DFT results

ZrCoHg (space group No. 189) by OFR2 => near-Fermi-level density of states (DOS, window half-width ≈ 0.4 eV) 0.952 states/eV per atom, degree of spin polarisation around EF -13.30 %
CaRuZn (space group No. 12), substitutional Zr on the Ca site (ZrCa), site fraction 1/12 by PBEsol => near-Fermi-level density of states (DOS, window half-width ≈ 0.4 eV) 0.665 states/eV per atom
La7Bi2SbN2 (space group No. 139), neutral La-site vacancy (VLa) (site 1 of 3), 24-site supercell by r²SCAN => near-Fermi-level density of states (DOS, window half-width ≈ 0.4 eV) 0.727 states/eV per atom
LaPtSb (space group P63mc), neutral La vacancy, 24-atom cell by optB88-vdW => near-Fermi-level density of states (DOS, window half-width ≈ 0.4 eV) 0.506 states/eV per atom